Simulation summary

HSEsol run on LiNbO3-type ZnTiO3 (R3c) finished: computed least direct gap = 4.64 eV, density = 5.38 g/cm³, energy above competing phases = 40 meV/atom [experimental value: ZnTiO3 (R-3): band gap 3.1 eV, density 5.12 g/cm³ (298 K)]
Boltzmann equation in r²SCAN run on triclinic Be3GePN5 (P1), temperature: 300 finished: mean lattice thermal conductivity in r2SCAN at 300 K = 67.1 W/(m K), lattice thermal conductivity in its worst direction at 300 K by the Boltzmann equation in r2SCAN = 61.09 W/(m K), ratio of the best direction's lattice thermal conductivity to the worst's at 300 K by the Boltzmann equation in r2SCAN = 1.18, mean width of the phonons, as a share of their frequency, at 300 K by the Boltzmann equation in r2SCAN = 0.24 %, share of the lattice thermal conductivity that is tunnelling between modes at 300 K by the Boltzmann equation in r2SCAN = 0.14 %
DFT (r2SCAN) run on rhombohedral PbScS3 (R-3) finished: magnetic moment = 0.00 μB/atom
full matrix elements in PBEsol, on HSE06's bands run on rhombohedral AlSi7C7N (R3m), carriers: electrons finished: electron mobility from full matrix elements = 2500 cm²/(V s)
HSE06 with spin-orbit coupling run on tetragonal PbYBiZrO6 (P4bm) finished: share of Rashba's pattern in the conduction edge's spins in HSE06 = 100 %, share of the conduction edge's spins on one axis in HSE06 = 50 %, overall share of the conduction edge's spins on one axis in HSE06 = 50 %, valley splitting of the valence edge in HSE06 = 0.000 meV, excess of the least direct gap over the band gap with spin-orbit coupling in HSE06 = 0.01 eV
linear response in PBEsol run on Th3PaC4 (Cmmm) finished: electron-phonon coupling λ = 1.00
r²SCAN+rVV10 run on tetragonal BeInAlSiAs4 (I-4) finished: bulk modulus = 76 GPa
DFT (r2SCAN) run on hexagonal HfTiB4(10-12) slab (P6/mmm) finished: surface energy = 3.13 J/m2